With r2SCAN on HSE06 geometries, we obtain for a substitutional Mg impurity complexed with a C vacancy in cubic diamond (C) (charge -1, spin 3/2, about C2h symmetry, nucleus: C with 3 C at 1.49 to 1.51 Å and 1 Mg at 2.09 Å, with the most spin, mean of 4 alike) (remark: the ground state is unsure; in a test radical the isotropic part was over 25% off the all-electron value) an isotropic ¹³C hyperfine coupling constant of 51.2 MHz and an anisotropic ¹³C HFC A_aniso (A∥ = A_iso + 2A_aniso) of 16.0 MHz. With DD-PBE0 on HSE06 geometries, we obtain for Ru on Si's site in 4H-SiC (space group P63mc) (4H polytype, charge -1, spin 1/2, on the hexagonal site of Si, about Cs symmetry, nucleus: C with 3 Si at 1.83 Å and 1 Ru at 2.07 Å, 2.07 Å from the atom with the most spin) an isotropic ¹³C hyperfine coupling constant of 15.4 MHz, an anisotropic ¹³C HFC A_aniso (A∥ = A_iso + 2A_aniso) of 6.56 MHz and a net spin within the atom's Voronoi cell of 0.076 electrons.